Calculated properties

* BiNaO₃ (space group R3c): r2SCAN meta-GGA ρ_calc 7.07 g cm⁻³, energy relative to competing phases 44 meV/atom, E_coh 3.61 eV/atom [measured: BiNaO3 (R-3): density = 6.5 g/cm³ (given as relative density)]
* CoLaO₃ (space group P6₃/mmc), non-spin-polarized: r2SCAN meta-GGA ρ_calc 7.33 g cm⁻³, E_coh 5.96 eV/atom [measured: CoLaO3 (R-3c): density = 7280 kg/m³ (298 K, from lattice constants)]
* ThCo₂PrLaSrO₈ (space group Pma2): HSE06 hybrid DFT ρ_calc 7.17 g cm⁻³, energy relative to competing phases 38 meV/atom
* La₆Si₂O₃N₆ (space group P1̄): r2SCAN+rVV10 ρ_calc 6.62 g cm⁻³, energy relative to competing phases 60 meV/atom, E_coh 6.42 eV/atom
* Ni₄La₃Br (space group R3̄m): r2SCAN meta-GGA ρ_calc 6.72 g cm⁻³, energy relative to competing phases 6 meV/atom, E_coh 4.62 eV/atom, density of states at the Fermi energy 1.03 per eV per atom
* V₂SrO₆ (space group Pbcn): r2SCAN meta-GGA ρ_calc 4.27 g cm⁻³, energy relative to competing phases 23 meV/atom, E_coh 5.93 eV/atom
* Pt₄Ba (space group R3̄m): r2SCAN meta-GGA ρ_calc 15.42 g cm⁻³, energy relative to competing phases 1 meV/atom, E_coh 5.58 eV/atom, density of states at the Fermi energy 0.53 per eV per atom
* SnGe6As (space group P-3m1): r2SCAN+rVV10 ρ_calc 5.49 g cm⁻³, energy relative to competing phases 21 meV/atom, E_coh 3.86 eV/atom, density of states at the Fermi energy 0.14 per eV per atom
* Zn₅O₄S (space group Cmc2₁): r2SCAN meta-GGA ρ_calc 5.38 g cm⁻³, energy relative to competing phases 42 meV/atom, E_coh 3.63 eV/atom
* IrAl₃Te₆ (space group P3̄1c): r2SCAN+rVV10 ρ_calc 4.59 g cm⁻³, energy relative to competing phases 150 meV/atom, E_coh 3.73 eV/atom
* UTh₂Gd₂O₁₀ (space group Immm): r2SCAN meta-GGA ρ_calc 9.57 g cm⁻³, energy relative to competing phases 13 meV/atom, E_coh 7.45 eV/atom
* SnSe2 (space group Fd-3m): r2SCAN+rVV10 ρ_calc 5.76 g cm⁻³, energy relative to competing phases 6 meV/atom, E_coh 3.39 eV/atom [measured: SnSe2 (P-3m1): cohesive energy = 3.03 eV per atom (heats of formation); SnSe2 (trigonal, P-3m1): density = 6.01 g/cm³]
* La2MgTiO6 (space group P21/c): r2SCAN meta-GGA ρ_calc 6.06 g cm⁻³, energy relative to competing phases -29 meV/atom, E_coh 6.70 eV/atom
* Cs2RbPd3In5 (space group P-6m2): r2SCAN+rVV10 ρ_calc 4.55 g cm⁻³, energy relative to competing phases 68 meV/atom, E_coh 2.98 eV/atom, density of states at the Fermi energy 0.46 per eV per atom
* Y6AgBi2 (space group P-62m): r2SCAN meta-GGA ρ_calc 6.67 g cm⁻³, energy relative to competing phases -1 meV/atom, E_coh 4.16 eV/atom, density of states at the Fermi energy 0.58 per eV per atom
* 2H-YCuO2 (space group P63/mmc): optB86b-vdW ρ_calc 4.99 g cm⁻³, energy relative to competing phases 10 meV/atom
* ReMo₅AsTe₇ (space group P1): r2SCAN meta-GGA ρ_calc 7.48 g cm⁻³, energy relative to competing phases 60 meV/atom, E_coh 4.12 eV/atom, density of states at the Fermi energy 0.22 per eV per atom
* Au₃LaO₆ (space group C2/c): r2SCAN meta-GGA ρ_calc 9.31 g cm⁻³, energy relative to competing phases 64 meV/atom, E_coh 4.22 eV/atom
* GeBr₂ (space group P3̄m1): r2SCAN+D4 ρ_calc 4.33 g cm⁻³, energy relative to competing phases 27 meV/atom
* TcTiZr (space group P3m1): DFT (PBEsol) ρ_calc 7.75 g cm⁻³, energy relative to competing phases 108 meV/atom, density of states at the Fermi energy 0.81 per eV per atom
* Re₃C₂ (space group R3̄m): r2SCAN meta-GGA ρ_calc 17.74 g cm⁻³, energy relative to competing phases 127 meV/atom, E_coh 7.52 eV/atom, density of states at the Fermi energy 0.28 per eV per atom
* PdPtSe2 (space group P42/mmc): r2SCAN meta-GGA ρ_calc 8.76 g cm⁻³, E_coh 4.08 eV/atom, density of states at the Fermi energy 0.10 per eV per atom
* W3TcAs8 (space group C2/m): r2SCAN meta-GGA ρ_calc 10.21 g cm⁻³, E_coh 4.52 eV/atom, density of states at the Fermi energy 0.34 per eV per atom
* CuGe₂ (space group Fm3̄m): r2SCAN meta-GGA ρ_calc 6.84 g cm⁻³, energy relative to competing phases 208 meV/atom, E_coh 3.68 eV/atom, density of states at the Fermi energy 0.36 per eV per atom